DFT results

- tetragonal Mg2TiHg [P4/mmm, #123]: PBEsol elastic stiffness constant C13 52.71 GPa, elastic stiffness constant C33 107.7 GPa, elastic stiffness constant C44 57.55 GPa, ν (Hill average) 0.286
- orthorhombic Pd5Zn3 [Cmmm, #65], +3% biaxial strain in the (010) plane, other dimensions held: PET-MAD-S 1.6 (machine-learned potential) E(ε) − E(0) 22.70 meV/atom, average of the two in-plane principal stresses (tension taken as positive) 7.878 GPa